Computed values

tetragonal As1 Si1 Ta1 (P4/nmm), (001) slab, slab: large
functional: DFT-r2SCAN
E_ads(O) from r2SCAN: 1.64 eV

orthorhombic intermetallic TmNiIr (Imma)
functional: DFT-r2SCAN
remark: 4f moments left out
net magnetization: 0.00 μB/atom

tetragonal lanthanum aluminum oxide La₄Al₃O₁₀ (I4/mmm)
functional: DFT-r2SCAN
density ρ: 6.68 g/cc
formation energy ΔE_cp relative to the most competing phases: 45 meV atom⁻¹
cohesive energy: 6.75 eV/atom
electronic DOS g(E_F): 0.14 per eV per atom

orthorhombic Cu2 Ge1 Te3 (Imm2)
functional: DFT-r2SCAN
density ρ: 5.96 g/cc
formation energy ΔE_cp relative to the most competing phases: 12 meV atom⁻¹
electronic DOS g(E_F): 0.16 per eV per atom
measured: Cu2 Ge1 Te3 (phase not stated): density 5.92 g/cm³